First-principles data

| Crystal | Space group | System | Functional | ΔHf [eV atom⁻¹] |
|---|---|---|---|---|
| Y2CoRu3 | R-3m | - | DFT-r2SCAN | -0.3 |
| tetragonal Eu2Pd3AuGa4 | P4mm | - | DFT-r2SCAN | -0.8 |
| rhombohedral NaGaTe2 | R-3m | - | r2SCAN+rVV10 | -0.5 |
| monoclinic CaMoB3 | P2_1/m | - | DFT-r2SCAN | -0.4 |
| triclinic Sb8Se9S3 | P-1 | - | r2SCAN+rVV10 | -0.3 |
| hexagonal Ca5Rh19P12 | P-62m | - | DFT-r2SCAN | -1.0 |
| trigonal Fe2Co3Ga | P-3m1 | - | DFT-r2SCAN | -0.2 |
| trigonal Tl2SnSb2Se6 | P-31m | no spin | r2SCAN+rVV10 | -0.4 |